{"compound": "Cu2 Fe1 Ni8", "space_group": "No. 12", "method": "MACE-MPA-0 (machine-learned potential)", "formation energy from the elements [eV per atom]": 0.0}
{"compound": "B6 Nb1 Ta2", "space_group": "No. 166", "method": "PET-OMat-S (machine-learned potential)", "formation energy from the elements [eV per atom]": -0.7}